{"compound": "hydroxylated α-cristobalite SiO2(101) (single silanols, 4.9 OH/nm²)", "system": "reaction O-H* + AlHMe2 → O-AlMe2* + H2 (first ligand exchange), calculated in a cell of 1.63 square nanometers", "method": "HSE06-D3(BJ)//r2SCAN+rVV10 with a ωB97M-V cluster correction", "remark": "r2SCAN+rVV10 missed its lab check on barriers", "reaction barrier with respect to the adsorbed initial state [eV]": 0.75, "E_TS relative to the separated reactants [eV]": -0.59, "backward activation energy from the adsorbed product complex [eV]": 1.61}
{"compound": "Si(001)-(2×1) with no spectator adsorbates around the reaction site", "system": "reaction SiH2* → Si* + H2(g) (elimination from an adsorbed fragment; the group's H leaves with one of its own H atoms) bridging the two atoms of one dimer (Si and Si), cell cross-section 2.36 nm² parallel to the surface", "method": "HSE06-D3(BJ)//r2SCAN+rVV10", "remark": "not checked against measurements; a higher saddle may lie on the way", "barrier height [eV]": 1.72, "backward barrier from the adsorbed products [eV]": 0.06, "effective energy barrier including the desorption step (largest climb from any state to any later state) [eV]": 1.73}